{"compound": "gas-phase reaction MoO2Br2 + Si(OH)2(OSiH3)2 → MoO(OSi(OH)(OSiH3)2)(OH)Br2", "system": "second reactant: a molecular model of a geminal silanol; surface modeled: silica", "method": "r2SCAN-D4//ωB97X-D3(BJ)", "remark": "not checked against measurements", "enthalpy of the singlet transition state relative to the separated reactants at 298 K [kJ mol⁻¹]": 44.8}
{"compound": "monoclinic zirconium oxide", "space_group": "P21/c", "system": "(Va_Zr–Va_O) defect complex, ground-state configuration in each charge state", "method": "hybrid DFT (HSE06)", "remark": "the supercell may bias an open shell's anisotropy; not checked against measurements", "lowest principal elastic dipole moment at charge -3 and E_F = E_v (positive sign: defect expands the lattice) [eV]": 0.0, "intermediate principal value of the elastic dipole tensor (positive = expansive) for charge state -3, Fermi level at the VBM [eV]": 2.5, "maximum eigenvalue of the elastic dipole tensor P_ij for q = -3 and E_F = E_VBM (positive = expansive) [eV]": 14.8}
{"compound": "amorphous SiOₓ with x = 1.5 (modelled as Si44O66)", "system": "reaction Si-O + HF → Si-F + H-O of one molecule with one Si-O bond, at one 1.63 Å bond picked as typical, with the attacked Si bonded to 3 O and 1 Si, and the leaving O to 2 Si at an angle of 146° to the bond, in the product", "method": "r2SCAN+rVV10", "remark": "the glass is a bond-switching model", "interatomic distance from the attacked Si center to the leaving-group O [Å]": 2.71, "interatomic distance from the attacked Si center to the F of the reacting molecule [Å]": 1.62, "F–H distance (F from the molecule, H the transferred atom) [Å]": 3.35, "distance between the leaving-group oxygen and the transferring hydrogen [Å]": 0.97}
{"compound": "oxygen vacancy in W(110)/a-Al2O3/W(110) stack", "system": "site in the amorphous Al2O3 film with 3 Al bonds, 8.4 Å from the electrode's outermost plane at interface 2, 8.8×10¹³ cm⁻²", "method": "LAK", "remark": "one site in one model; another charge is nearly as low", "defect charge state q at the Fermi level of the electrode [e]": 2}
{"compound": "monoclinic hafnium zirconate", "space_group": "P21", "system": "Al_i defect, ordered phase of the alloy", "method": "hybrid DFT (HSE06)", "remark": "a lower state may be missing; a charge may not be stable; this method missed its lab check on levels", "zero-phonon transition energy for hole capture by the q = +2 defect [eV]": 4.50, "Franck–Condon shift for hole capture at charge +2 [eV]": 0.95, "emission peak energy for radiative hole capture in charge state +2 [eV]": 3.55, "300 K emission peak width (FWHM) for capture of a VBM hole by the +2 charge state [eV]": 0.63}
{"compound": "ScAl(110) (CsCl structure type) with a single F atom adsorbed per surface supercell", "system": "slab cell with in-plane area A = 128 Å^2", "method": "DFT (r2SCAN)", "remark": "not checked against measurements; the bare face reconstructs in this cell", "share of surface-reflected electrons that conserve k∥": 0.84, "electron interband reflection coefficient": 0.06}
{"compound": "amorphous In-Ga-Zn oxide (In:Ga:Zn = 1:1:4)", "system": "O atom (bonded to 2 In and 1 Zn at 1.96 to 2.08 Å), defect-free, quenched sample 4", "method": "r2SCAN with semicore states", "remark": "such values missed their lab check; a learned potential made the glass", "nuclear quadrupole coupling constant C_Q of ¹⁷O [MHz]": 5.93}
{"compound": "hydroxylated α-Al2O3(0001), with 15.3 bridging OH per nm²", "system": "surface O atom (bonded to H and 2 Al, and to Hf of the adsorbate; donating 2 H bonds to O; 0.1 Å above the adsorbate-free surface's top heavy atom; one of 2 alike) beside the adsorbed product of the step O-H* + Hf(NEt2)4 → O-Hf(NEt2)3* + HNEt2, coverage 0.73 per nm²", "method": "HSE06 ΔSCF on r2SCAN+rVV10 geometries", "remark": "its lab check passed, but had no case like this; the product may have lower forms", "O 1s BE (vs. E_vac of the adsorbate-free surface, one-point calibration to experiment) [eV]": 535.64, "XPS chemical shift of O 1s from the substrate component [eV]": 1.48}